Within PET-OMAD-S (machine-learned potential), rock-salt SnSe [Fm-3m] is found to have a longitudinal wave speed c$_L$ in a polycrystal of 3.720 km s⁻¹, a transverse acoustic velocity v$_T$ in polycrystalline form of 1.895 km s⁻¹ and a Debye temperature from elastic wave velocities of 212.6 K. As measured, SnSe (Pnma) has a longitudinal speed of sound of 2730 m/s (ultrasonic pulse echo) and a transverse speed of sound of 1250 m/s (ultrasonic pulse echo). As measured, SnSe (orthorhombic distorted rock salt, Pnma) has a Debye temperature of 188 K (300 K).
Ta2TiNi [P4mm] was studied in MACE-MPA-0 (machine-learned potential), where its elastic stiffness coefficient c$_{11}$ equals 193.7 GPa, its elastic stiffness coefficient c$_{12}$ equals 117.0 GPa, its elastic stiffness coefficient c$_{13}$ equals 152.7 GPa, its elastic stiffness coefficient c$_{33}$ equals 160.4 GPa and its elastic stiffness coefficient c$_{44}$ equals 15.82 GPa.
ordered SrRu$_2$SiAs$_{0.5}$P$_{0.5}$ [Amm2, no. 38] (under uniaxial strain of -3% in the [010] direction, other dimensions fixed) was studied in DFT (r2SCAN), where its lowest optical phonon frequency at Γ (imaginary shown as negative) equals 117.8 cm-1.
Co$_2$FeNi$_5$ [P2/m, no. 10] was studied in DFT (r2SCAN), where its volume equals 10.7 Å^3/atom.
Within PET-OMat-S (machine-learned potential), InPd$_2$Sr [P6$_3$/mmc, no. 194] (remark: without LO-TO splitting) is found to have a highest phonon wavenumber at q = 0 (without LO–TO splitting) of 171 cm-1.
Al$_2$P$_2$Sr [P6$_3$/mmc, no. 194] was studied in DFT-PBEsol, where its lowest optical phonon frequency at Γ (imaginary shown as negative) equals 52.20 cm-1.
hexagonal Mn3Ge [P63/mmc] (-2.25% uniaxial strain along [0001]) was studied in MACE-MPA-0 (machine-learned potential), where its strain energy equals 4.384 meV/atom and its applied uniaxial stress (σ > 0 for tension) equals -5.347 GPa.
Within MACE-MPA-0 (machine-learned potential), Cr$_2$MoN$_4$V [P3m1, no. 156] is found to have a ΔH$_f$ of -0.60 eV atom⁻¹.